Computed values

Q: What does TASK give for Ba3La4O9 (space group R32)?
A: The hole effective mass (harmonic mean over directions) is 2.693 mₑ.

Q: What does r²SCAN+rVV10+SOC give for Ag4HfTe3S (space group Cm)?
A: The hole effective mass (harmonic mean over directions) is 0.633 mₑ.

Task: estimate the HSE06 result for NH4At (space group Imm2) (remark: doubtful: the pseudopotential, basis or grid may have caused an error).
Answer: calculated energy band gap 6.97 eV

Task: estimate the r²SCAN+rVV10+SOC result for CsBa2F5 (space group I4/mmm).
Answer: average electron effective mass 0.50 mₑ

Task: estimate the rev-vdW-DF2 result for Sn3S2SeTe3 (space group R3) (remark: doubtful: it relaxed to a cell whose proportions differ from the given one's by over 8%).
Answer: enthalpy of formation -0.23 eV per atom

Q: What does PBEsol give for zinc metastannate (space group R32) (remark: without LO-TO splitting)?
A: The top zone-centre optical mode is 644 cm^-1.

Task: estimate the HSE06 result for CuAl2SbSe2 (space group I-4m2).
Answer: calculated smallest direct gap 1.132 eV

Q: What does HSE06+D3 give for osmium(VIII) oxide (space group I-42m) (2 GPa)?
A: The relative volume variation is -14.58 %.

Task: estimate the HSE06 result for CsKCu2Cd2S4 (space group Cmm2).
Answer: highest phonon frequency at q = 0 for the cell used in the calculation 390.3 cm^-1

Task: estimate the PBEsol result for Ir8PdPt (space group P4/m).
Answer: volume per atom 14.2 Å³ per atom

Task: estimate the PET-OMat-S (machine-learned potential) result for TaRh2Cu (space group P4/mmm).
Answer: C44 123.2 GPa, Voigt-Reuss-Hill Poisson ratio ν_VRH 0.292, polycrystalline longitudinal elastic wave velocity vl 5.332 km/s, polycrystalline transverse sound velocity 2.888 km/s and θD from the mean sound velocity 394.9 K

Q: What does HSE06 give for ScAl5N6 (space group P-4m2) (+1.6% biaxial strain in the (110) plane)?
A: The calculated smallest direct gap is 3.881 eV.

Task: estimate the PBEsol result for Ti3VC2Si2 (space group P3m1) (remark: without LO-TO splitting).
Answer: top zone-centre optical mode 664 cm^-1

Task: estimate the HSE06 result for Fe3PbSn2 (space group P6/mmm) (remark: not the ground state; doubtful).
Answer: incompressibility 73 GPa

Task: estimate the PBEsol result for Nb4C2SiSn (space group P-6m2).
Answer: minimum optical phonon frequency ω_min at the Γ point (imaginary modes negative) 88.03 cm^-1, phonon-limited in-plane resistivity ρab at 300 K 18.70 μΩ cm, c-axis electron-phonon resistivity at 300 K 61.09 μΩ cm, electron-phonon coupling parameter 0.440 and electron mean free path (EMFP) at 300 K 6.187 nm

Q: What does LDA+U give for Cd2MnS3 (space group P63mc) (remark: not the ground state)?
A: The largest local spin magnetic moment μ_spin is 4.535 μ_B.